Calculated properties

1. GaN, niobium-on-gallium substitution (Nb(Ga)), charge 0, spin 1, about C3v symmetry, nucleus: Ga with 4 N at 1.93 to 1.95 Å, 3.24 Å from the atom with the most spin, mean of 6 alike: HSE06 (remark: the isotropic part lacks core polarization) isotropic hyperfine parameter a(⁶⁹Ga) 49.7 MHz, dipolar hyperfine coupling T(⁶⁹Ga) (A∥ = A_iso + 2T) 1.76 MHz
2. β-Ga2O3 [C2/m], W on Ga's site, charge +1, spin 1, on the Ga site with 6 O at a mean 2.00 Å, about C1 symmetry, nucleus: Ga with 4 O at 1.82 to 1.86 Å, 3.41 Å from the atom with the most spin: PBEsol on HSE06 geometries (remark: the isotropic part lacks core polarization) isotropic hyperfine parameter a(⁶⁹Ga) 69.2 MHz, dipolar hyperfine coupling T(⁶⁹Ga) (A∥ = A_iso + 2T) 1.79 MHz